crystal	functional	mean altermagnetic splitting in HSE06 [eV]
rhombohedral BFO	HSE06 hybrid DFT	0.051